Simulation summary

When Ge-Si bond breaking by F⁻(aq) in SiGe modeled as a Ge(SiH3)(OH)2-SiH3 cluster (with 3 extra explicit water molecules and 1 M etchant, via an associative route) is calculated with ωB97M-V/SMD//B3LYP-D4 (remark: this method missed its lab check), the Gibbs free energy of association of the separated reactants into the reactant complex at 25 °C is 25.8 kJ/mol, the Gibbs free energy change at 25 °C from the separated reactants to transition state 1 (Ge-F bond-forming step) is 46.5 kJ/mol, the Gibbs free energy of the first intermediate (adduct) relative to the separated reactants at 25 °C is 36.8 kJ/mol, the relative free energy of TS2 at 25 °C (Ge-Si cleavage, separated reactants taken as zero) is 121.9 kJ/mol, the G_rel of intermediate 2 after bond scission and attachment of a new group to the center (25 °C, reference: separated reactants) is 116.9 kJ/mol and the ΔG(TS3, H transfer) vs. separated reactants at 25 °C is 124.6 kJ/mol. We ran r2SCAN+rVV10 on a surface Hf atom (bonded to 6 O; 2.1 Å below the adsorbate-free surface's top heavy atom) beside the adsorbed product of the step O-H* + (O)2Hf(NMe2)2* → (O)3Hf(NMe2)* + HNMe2 (earlier: Hf(NMe2)4 binds at O-H and loses NMe2 as HNMe2, then the grafted group loses NMe2 as HNMe2 to another O-H) on hydroxylated m-HfO2(-111) slab with 2.3 singly coordinated and 2.3 bridge-bonded OH groups per nm² of surface (surface concentration Γ = 0.76 nm⁻²) (remark: the product may have lower forms) and found that its shortest Hf–O bond length is 2.04 angstrom and its longest Hf-O bond distance is 2.18 angstrom. When S substituting for Si at the coincidence interface of tetragonal MoSi2(110) with Si-terminated 3C-SiC(111) (one solute atom per 0.71 nm², matched at 4:9 surface cells, rotated by 0.1°, SiC strained by -2% and -2.3%) is calculated with RPBE (remark: the same calculation in r2SCAN missed its lab check; an idealized interface, with no sites tried inside the SiC), the ΔW_sep per solute atom (Rice-Wang), solute on the MoSi2 fracture surface, negative for embrittlement is -0.54 eV. When the reaction AlH2(Me-amd)* → AlH(Me-amd)* + H* on Al/Sc-terminated Al3Sc(111) (Me-amd: N,N'-dimethylacetamidinate) is calculated with RPBE//rev-vdW-DF2 (remark: no saddle, as the path falls straight to the products; the reactant is unbound in this method, so this means little; the top lies below the separated reactants or products), the barrier along the proposed path, relative to the adsorbed reactant is -1.14 eV. We ran RPBE on Cu substituting for Ni at the (110) twin boundary in MnP-type NiSi (one solute atom per 0.68 nm²) (remark: not checked against measurements; the fracture surfaces are metastable) and found that its Rice-Wang change in work of separation per solute atom, solute at its most stable site on either fracture surface (negative if embrittling) is -0.45 eV. We ran r2SCAN+rVV10//rev-vdW-DF2 on SiIN(CH3)2 adsorbate on the silicon-terminated (112) face of tetragonal-phase WSi2 (remark: the same calculation in rev-vdW-DF2 missed its lab check; some starts fell apart, so it may be short-lived) and found that its ΔE_form against gas-phase CH4, NH3, SiH4, HI and H2 is -0.52 eV. We ran ωB97M-V/SMD//B3LYP-D4 on the intermediate in the aqueous cleavage of the Al-N bond of Al(OH)2(H2O)-NHAl(OH)2(H2O) (a cluster model of AlN) by NH2OH (by its O) (3 further explicit waters, etchant at 1 mol/L, a path on which the metal first binds the new group; at this point: with the bond whole and a new group other than water on the metal) and found that its Al–N(leaving group) Wiberg bond index is 0.43, its intrinsic atomic orbital (IAO) charge on the Al center is 1.45 e and its charge of the departing N atom in the intrinsic atomic orbital basis is -1.05 e. We ran LDA on r2SCAN+rVV10 geometries on an unsupported (111) nanosheet comprising 3 cationic layers of m-ZrO2 (P21/c) (surface oxygen replaced by fluorine (2 F per O), 4 O exchanged per side per 49 Å²) (remark: not checked against measurements) and found that its surface energy σ (mean of both faces, relative to the crystal and free HF and H2O at 0 K) is -0.90 J/m², its relative energy ΔE with the bulk m-phase (P21/c) and isolated HF and H2O at 0 K as reference states is -460.9 meV per cation, its reaction energy ΔE_r of the pristine film with HF, releasing H2O, per O replaced by 2 F (negative if favourable) is -1.849 eV and its unsigned vacuum potential jump ΔV_vac between opposite faces is 0.00 eV. When orthorhombic Pca2₁ Hf0.5Zr0.5O2 ((101) film, ε_xx = ε_yy = -1%, single SQS cell (Hf16Zr16O64)) is calculated with r2SCAN+rVV10, the effective CN of Hf is 6.8, the mean bond distance of Hf to its bonded neighbours is 2.126 angstrom, the effective CN of Zr is 6.8, the mean bond distance of Zr to its bonded neighbours is 2.139 angstrom, the effective CN of O is 3.4 and the mean bond distance of O to its bonded neighbours is 2.131 angstrom. When tetrakis(dimethylamido)hafnium adsorbed on a full inhibitor layer of (dimethylamino)trimethylsilane (bound by SiMe3(NMe2) + H* → SiC3H9* + C2H7N; 2.7 per nm²), less one molecule per cell, on amorphous MoO3, OH coverage 4.1 nm⁻² (native MoOx model) (A = 1.46 nm² per cell) is calculated with transition-state theory on HSE06-D3(BJ)//r2SCAN+rVV10 (remark: not checked against measurements; one patch of a glass that a learned potential made; with estimated vibrations), the Arrhenius activation energy of molecular desorption at 250 °C is 1.12 eV, the base-10 logarithm of the rate constant for desorption of the intact molecule in s⁻¹ at 150 °C is 6.6, the base-10 logarithm of the rate constant for desorption of the intact molecule in s⁻¹ at 250 °C is 9.1 and the base-10 logarithm of the rate constant for desorption of the intact molecule in s⁻¹ at 350 °C is 10.9. We ran RPBE//r2SCAN+rVV10 on the reaction Ga(NH3)* + 3 F* → Ga vacancy + GaF3(NH3)(g) at a top Ga atom (originally bonded to 3 F and 2 O) on fluorinated β-Ga2O3(010), θ(F) = 11.6 nm⁻² (surface area of 1.37 nm² per cell) (remark: not checked against measurements; the surface is metastable, as it has a lower form) and found that its desorption energy (E_des) of the etch product is 2.37 eV. When the aqueous oxidation of the Si-Si bond of SiF-Si across the dimer of a nine-atom cage cut from Si(100) and capped with H (a cluster model of silicon) by HO2⁻ (3 further explicit waters, etchant at 1 mol/L, multistep oxidation) is calculated with B3LYP-D4/C-PCM (remark: this method missed its lab check), the free-energy increase ΔG at 25 °C between the two states identified by ωB97M-V as setting the barrier is 42.8 kJ/mol.